r2SCAN+rVV10 run on K₃Y₃AgMg₃CdAlSe₅S₇ (space group No. 1) finished: formation energy per atom = -1.6 eV atom⁻¹
r2SCAN+rVV10 run on Mg₈Ni₇ZnBi₈ (space group No. 216) finished: formation energy per atom = -0.2 eV atom⁻¹
r²SCAN run on ThAu₂InAl (space group No. 62) finished: formation energy per atom = -0.6 eV atom⁻¹
r²SCAN run on Ru3Ge4As3 (space group R-3m) finished: formation energy per atom = -0.2 eV atom⁻¹
HSE06 run on Cd2ZnO3 (space group Imm2) finished: formation energy per atom = -1.2 eV atom⁻¹
HSE06 run on Sr3PtHf2O9 (space group P21/c) finished: formation energy per atom = -2.8 eV atom⁻¹
r²SCAN run on nickel triphosphide (space group No. 204) finished: formation energy per atom = -0.3 eV atom⁻¹; vs observed: formation enthalpy -157.8 kJ/mol, or -0.4089 eV/atom (298 K, relative to white phosphorus)
r²SCAN run on Zr₃Co₅Si (space group No. 164) finished: formation energy per atom = -0.4 eV atom⁻¹
PBEsol run on CsIr₄Ga₄ (space group No. 123) finished: formation energy per atom = -0.2 eV atom⁻¹
r²SCAN run on YbGaAlSe₂S₂ (space group No. 75) finished: formation energy per atom = -1.3 eV atom⁻¹
HSE06 run on BeSiO3 (space group R-3c) finished: formation energy per atom = -2.6 eV atom⁻¹
r²SCAN run on YAl3C3 (space group R3m) finished: formation energy per atom = -0.4 eV atom⁻¹
r²SCAN run on SrPtO3 (space group Pnma) finished: formation energy per atom = -1.7 eV atom⁻¹
r2SCAN+rVV10 run on LiPd₄GeSi (space group No. 123) finished: formation energy per atom = -0.6 eV atom⁻¹
PBEsol run on VPtB3 (space group Cmcm) finished: formation energy per atom = -0.4 eV atom⁻¹
r2SCAN+U run on Ni₁₆VSi₇O₃₂ (space group No. 215) finished: formation energy per atom = -2.0 eV atom⁻¹